Calculated properties

* Lu8Y7GaO32 [Cm]: r2SCAN calculated density 7.33 g cm⁻³, energy relative to the most stable decomposition products 51 meV atom⁻¹, cohesive energy Ec 6.36 eV/atom
* orthorhombic CuSrO2: r2SCAN calculated density 5.34 g cm⁻³, energy relative to the most stable decomposition products -10 meV atom⁻¹, cohesive energy Ec 4.78 eV/atom [experiment: density 5.32 g/cm³ (single crystal, X-ray density)]